Calculated properties

The ligand transfer F* + AlF(CH3)2 → CH3* + AlF2(CH3), which hands CH3 to a top Li atom (originally bonded to 5 F) on (100)-oriented LiF surface (simulation cell with a 1.18 nm² cross-section parallel to the surface) was studied in rev-vdW-DF2//r²SCAN+rVV10 (remark: r2SCAN+rVV10 missed its lab check on barriers; no saddle was found), where its energy barrier from the adsorbed state equals 2.92 eV.

Within HSE06-D3//r²SCAN+rVV10, acetylacetone (enol) adsorbed on bare β-Si3N4(10-10) (adsorbed as the whole molecule, 0.76 per square nanometre) (remark: not checked against measurements; at best metastable, as a reacted form is lower in r2SCAN+rVV10; a bond of the surface opens) is found to have an electronic adsorption energy ΔE$_{ads}$, exothermic negative of -3.04 eV.

The H interstitial paired with substitutional Se in Si (global-minimum configuration found for each charge state) was studied in HSE06, where its (+/0) donor level above the valence band equals 1.11 eV, its pressure coefficient of the energy separation from the VBM up to the (+1/0) level equals -6 meV/GPa and its pressure coefficient of E$_{C}$ − ε(+1/0) equals -11 meV/GPa.

a freestanding Hf$_{0.5}$Zr$_{0.5}$O$_{2}$ membrane with (100) faces and 6 cation layers, derived from the polar oIII polymorph (Pca2_1) (polar axis c, Hf and Zr in alternate planes, 1×2 cell, bare, doped with 1 La for Hf and 1 F for O per 51 Å² cell, dopants in the second cation layer at the face with the lower vacuum level before doping) was studied in r²SCAN on r²SCAN+rVV10 geometries (remark: the same calculation in r2SCAN+rVV10 missed its lab check), where its segregation energy, E(La at site) − E(La at slab centre) equals -0.437 eV per La.

Within HISS, Zn on Ga's site in β-Ga2O3 in C2/m (on the Ga site with 4 O neighbours at a mean 1.84 Å, net spin 1 μB at charge 0 and 0 μB at charge -1, in a metastable form at charge -1) (remark: the host also self-traps holes; such barriers missed their lab check, and real ones can be far lower) is found to have a Marcus barrier height for hole trapping at the defect with charge -1 of 0.01 eV.

Vacancy-mediated Cd diffusion in hexagonal MoC in P-6m2 (occupying the C lattice site, associated with a missing C atom) was studied in optB86b-vdW on r²SCAN geometries (remark: the same calculation in r2SCAN missed its lab check; an upper bound), where its E$_{a}$ for diffusion at constant c$_{v}$ equals 1.88 eV.

Within transition-state theory on ωB97M-V//r²SCAN+rVV10, the etch step (*C)2(*CH)CH + H(g) → (*C)2CH2 + *CH• (H• breaking the C-C dimer bond) on diamond(100)-(2×1), with one H on each dimer atom (1.01 nm² cell) (remark: r2SCAN+rVV10 missed its lab check on barriers; semilocal DFT tends to lower or remove radicals' barriers) is found to have a log10 of the pseudo-first-order rate constant in s⁻¹ per free site, from the gas at 1 Torr and 25 °C of -24.4, a log10 of the pseudo-first-order rate constant in s⁻¹ per free site, from the gas at 1 Torr and 250 °C of -11.6 and a log10 of the pseudo-first-order rate constant in s⁻¹ per free site, from the gas at 1 Torr and 600 °C of -4.8.

gaseous B(OEt)2 (name: diethoxoboron) was studied in binary-encounter-Bethe (BEB) theory on G0W0 levels//ωB97X-D3(BJ) (remark: this method missed its lab check), where its maximum total electron ionization cross section σ$_{max}$ equals 16.7 Å².

An O atom (neighbours Ga at 1.88 Å (which has 4 O), Ga at 1.90 Å (5 O), In at 2.41 Å (6 O), In at 2.43 Å (5 O); 2.47 Å from the defect) at interstitial H (charge -1; as H on metal; nearest metals In at 1.8 Å, Ga at 1.9 Å, Ga at 2.3 Å, In at 2.6 Å and Ga at 3.7 Å) in amorphous phase of In-Ga-Zn-O with 3:2:1 cation stoichiometry was studied in r²SCAN ΔSCF (remark: not checked against measurements; a learned potential made the glass; usually not the lowest form at this charge; includes a lasting rearrangement of the glass; without the cell's charged background, about 0.2 eV higher per unit of positive charge), where its E$_{B}$(O 1s) − ⟨E$_{B}$(O 1s, defect-free film)⟩ equals 0.17 eV.

cyclo[CH$_{2}$CH$_{2}$CH$_{2}$CH$_{2}$CH$_{2}$] on the Al/Cu-terminated η2-CuAl(001) surface (b < c < a setting) was studied in detailed balance with unit sticking on optB88-vdW//rev-vdW-DF2 (remark: the same calculation in rev-vdW-DF2 missed its lab check on binding energies), where its log10 k$_{des}$(200 °C) in s⁻¹ equals 10.6, its log10 k$_{des}$(300 °C) in s⁻¹ equals 11.4 and its log10 k$_{des}$(400 °C) in s⁻¹ equals 11.9.

A free-standing 0.61 nm thick (001) film of PdSi in Pnma (8 atomic layers, both faces Si-terminated and cut 0.73 Å above the next Pd layer, 300 K, current along [100]) was studied in RPBE on rescaled r²SCAN geometries (remark: not checked against measurements), where its width-normalized ballistic conductance equals 3.32 G₀/nm, its area-specific ballistic conductance G$_{bal}$/A equals 0.415 ×10¹⁵ S/m², its ratio of ballistic conductance per cross-sectional area to that of the bulk equals 0.714 and its ratio of electrical conductivity to that of the bulk for a common constant relaxation time equals 0.308.

Within r²SCAN, interstitial H (charge -1; with two electrons trapped on metals) in amorphous InGaZnO4 (remark: not checked against measurements; a learned potential made the glass; with the core hole its sign may differ; some sites may ionize in a larger cell; some sites aren't minima in HSE06; most sites include a lasting rearrangement of the glass; most sites are probably less stable than at charge +1) is found to have an initial-state O 1s ΔBE scatter (1σ) among 64 sites, each averaged over O within 4 Å of the defect excluding hydroxyl O, relative to the same atoms without the defect of 0.12 eV.